{"formula": "K4HfTe4", "sg": "Pnma", "xc": "an independent-particle absorption spectrum (r²SCAN+rVV10, shifted to HSE06's gap)", "double refraction for 589 nm light": 0.021, "optical constant n at 589 nm": 2.26, "theoretical offset of the absorption edge above Eg [eV]": 0.05}
{"formula": "SnS", "sg": "P213", "case": "gap: own, wavelength: 589, thickness: 500", "xc": "r2SCAN meta-GGA", "double refraction for 589 nm light": 0.000}